DFT results

HSE06 predicts that ZnCu2SiTe3S (Pc) has an onset of strong absorption (10 per μm) of 2.673 eV, a reflectance at 589 nm of 28.76 %, a refractive index at 589 nm of 3.293, an extinction coefficient at 589 nm of 0.243, a refractive index at 193 nm of 2.108 and an extinction coefficient at 193 nm of 2.255. MGGAC predicts that Na2PbSiSe4 (I-42m) has an onset of strong absorption (10 per μm) of 2.172 eV, a reflectance at 589 nm of 26.48 %, a refractive index at 589 nm of 3.111, an extinction coefficient at 589 nm of 0.159, a refractive index at 193 nm of 1.797 and an extinction coefficient at 193 nm of 1.224. HSE06 predicts that Ca2SnGeO6 (I4/m) (at the lattice parameters of Ca2TiGeO6) has an onset of strong absorption (10 per μm) of 6.158 eV, a reflectance at 589 nm of 8.900 %, a refractive index at 589 nm of 1.850, an extinction coefficient at 589 nm of 0.000, a refractive index at 193 nm of 2.109 and an extinction coefficient at 193 nm of 0.176. r2SCAN predicts that Li8WSe3O16 (P2) has an onset of strong absorption (10 per μm) of 3.563 eV, a reflectance at 589 nm of 11.66 %, a refractive index at 589 nm of 2.037, an extinction coefficient at 589 nm of 0.000, a refractive index at 193 nm of 1.717 and an extinction coefficient at 193 nm of 0.406. DD-RSH-CAM gives PICl6 (P-42_1m) (at p = 4 GPa) an onset of strong absorption (10 per μm) of 5.104 eV, a reflectance at 589 nm of 10.77 %, a refractive index at 589 nm of 1.977, an extinction coefficient at 589 nm of 0.000, a refractive index at 193 nm of 3.411 and an extinction coefficient at 193 nm of 0.528. evGW@r²SCAN gives Rb2TeO2F4 (I4/m) (-2.25% axial strain in the [100] direction) an onset of strong absorption (10 per μm) of 9.415 eV, a reflectance at 589 nm of 2.902 %, a refractive index at 589 nm of 1.411, an extinction coefficient at 589 nm of 0.000, a refractive index at 193 nm of 1.470 and an extinction coefficient at 193 nm of 0.000. M05-2X predicts that InSbSSe2 (P3m1) (-0.5% axial strain in the [11-20] direction) has an onset of strong absorption (10 per μm) of 3.653 eV, a reflectance at 589 nm of 27.18 %, a refractive index at 589 nm of 3.178, an extinction coefficient at 589 nm of 0.000, a refractive index at 193 nm of 2.283 and an extinction coefficient at 193 nm of 3.445. HSE06 predicts that the cesium lithium aluminum hydride Cs2LiAlH6 (Fm-3m) has an onset of strong absorption (10 per μm) of 5.127 eV, a reflectance at 589 nm of 10.01 %, a refractive index at 589 nm of 1.925, an extinction coefficient at 589 nm of 0.000, a refractive index at 193 nm of 2.380 and an extinction coefficient at 193 nm of 1.055.